First-principles data

Within r²SCAN, the (001) face of KInSe (Cmcm, #63) (13.0 Å film) is found to have a mean NN distance of 2.928 Å, a film thickness measured between the outermost atomic centers of 10.95 Å and a closest atom–atom distance of 2.725 Å.
Within HSE, Mg2MnCdS2Te2 (Cm, #8) is found to have a mean atomic volume of 28.1 Å3/atom.
SnSi3 (Cm, #8) was studied in GGA-PBEsol, where its compression modulus equals 64 GPa.
The (110) face of Ru3RhAl4 (P4/mmm, #123) (10.5 Å film) was studied in r²SCAN, where its E_vac − EF equals 4.78 eV.
Bi replacing Zr (Bi_Zr) in Ba3Zr2PbO9 (P-3m1, #164) (1 in 6) was studied in r²SCAN, where its a-axis lattice constant equals 6.009 Å, its lattice parameter c equals 7.361 Å, its mean dopant-site bond length (CN = 6) equals 2.171 Å and its relative change in mean atomic volume equals 1.466 %.
A neutral N vacancy (site 5 of 6) in Sc3AlN4 (P2/m) (32-atom cell, from the pure elements) was studied in PET-OMat-S (machine-learned potential), where its E_form equals 3.93 eV.
Na4H8InBO8Cl2 (P-4m2, #115) was studied in PBEsol+D3(BJ) (remark: doubtful: it includes the strain energy of another functional's geometry), where its ΔHf equals -1.55 eV atom⁻¹.
Br substituting for S in BeCd3S4 (I-42m) (25% Br) was studied in r²SCAN, where its a-axis lattice constant equals 5.721 Å, its lattice parameter c equals 11.36 Å, its average nearest-neighbor distance at the doped site equals 2.293 Å and its relative change in mean atomic volume equals 2.529 %.